gamma-CuI [F-43m]
functional: r²SCAN+rVV10
ΔEf: -0.2 eV per atom
measured: formation enthalpy -67.8 kJ/mol (298.15 K)

K3SmSb2 [Cmce], no spin
functional: r²SCAN+rVV10
ΔEf: -0.8 eV per atom

Gd4O5 [Iba2]
functional: r²SCAN
ΔEf: -3.4 eV per atom

CrY [Pm-3m], no spin
functional: r²SCAN
ΔEf: 1.2 eV per atom